{"compound": "MoSi2 (molybdenum disilicide)", "space_group": "I4/mmm", "system": "ruthenium impurity atoms dissolved, chemical-potential range limited by precipitation of the pure elements or by vacancies forming spontaneously, without other compounds as competing phases", "method": "RPBE on r2SCAN geometries", "remark": "the same calculation in r2SCAN missed its lab check; may not be converged with the cell's size; this route is in doubt", "equilibrium activation energy for diffusion by the Mo vacancy mechanism, relative to its most stable site (Mo-rich limit) [eV]": 9.19, "activation energy for Mo-vacancy-mediated diffusion at equilibrium under Si-rich conditions, referenced to the most stable site [eV]": 7.81}